Calculated properties

Compound & Space group & Method & Magnetic moment per atom [μB/atom] \\
\hline
cubic NaCaP & F-43m, No. 216 & r2SCAN0 & 0.00 \\
tetragonal YB2C2 & P4/mbm, No. 127 & optB86b-vdW & 0.00 \\
cubic CdIn7 & Fm-3m, No. 225 & DFT (r2SCAN) & 0.00 \\
monoclinic Zr2TiN2 & C2/m, No. 12 & DFT (r2SCAN) & 0.00 \\